Simulation summary

DFT (PBEsol) run on KNaSn2Cl6 (R3), neutral Cl vacancy (site 1 of 2), 30-atom cell, from the pure elements finished: formation energy = 3.2 eV
r2SCAN+rVV10 run on ordered CdSe₀.₅Te₀.₅ (110) surface (Pmc2₁, no. 26), 11.5 Å film finished: electron affinity = 4.2 eV
r2SCAN meta-GGA run on Ni₆SnSe₂ (I4mm, no. 107) finished: density of states within about 0.2 eV of the Fermi level = 0.620 states/eV per atom
PET-OMat-S (machine-learned potential) run on Ca2PtAu (Amm2) finished: volume = 24 Å³ per atom
r2SCAN+SOC run on Ti₃TaC₂N₂ (R3̄m, no. 166), neutral H interstitial (Hᵢ), 32-atom cell, from the pure elements finished: formation energy = 1.8 eV
DFT-LDA run on SrAu₃ (R3̄m, no. 166) (remark: doubtful: it includes the strain energy of another functional's geometry) finished: formation energy = -0.5 eV per atom
MGGAC run on Ti₅IrGa₂ (I4/mmm, no. 139), neutral Ga-on-Ti antisite (GaTi) (next to 2 Ga, 4 Ir and 8 Ti), 32-atom cell finished: density of states within about 0.4 eV of the Fermi level = 0.764 states/eV per atom
HISS run on Sc2InAlN4 (P4mm), (110) surface, 4.5 Å film finished: calculated band gap = 2.8 eV
DFT-LDA run on Ag₃PS₄ (silver tetrathiophosphate) (Pmn2₁, no. 31), Co replacing Ag (CoAg) (site 2 of 2), 1 in 12 finished: net spin moment of the cell = 2 μB, largest spin moment on one atom = 1.658 μB
r2SCAN meta-GGA run on Ba₃MgAg₂ (P4/mmm, no. 123), neutral Ag-site vacancy (VAg), 24-atom cell finished: mean outward shift of the defect site's first shell of neighbours = 0.043 Å, largest shift of a host atom = 0.052 Å
HSE06 hybrid DFT run on B₇P₃As₂Sb₂ (R3m, no. 160), Bi replacing Sb (BiSb) (site 2 of 2), 1 in 8 finished: calculated widest gap near the Fermi level = 0.657 eV, calculated gap between filled and empty levels = 0.657 eV
r2SCAN+SOC run on Ni3Cu3Al2 (R3m), Ag substituting for Cu (next to 4 Al, 1 Cu and 3 Ni), 1 in 12 (remark: doubtful: it includes the strain energy of another functional's geometry) finished: substitution energy = 0.9 eV
vdW-DF-cx run on CrBr2 (P42/mnm), (001) surface, 3.7 Å film finished: magnetic moment = 1.3 μB per atom
DFT-LDA run on BeCN₂ (100) surface (I4̄m2, no. 119), 11.8 Å film finished: ionization energy = 6.2 eV
r2SCAN meta-GGA run on Zn₄Si₃GeO₁₂ (R3, no. 146) finished: electron effective mass = 0.32 electron masses
DFT (PBEsol) run on RhCo₅Ir₃ (Imm2, no. 44) (remark: doubtful) finished: magnetic moment = 0.1 μB per atom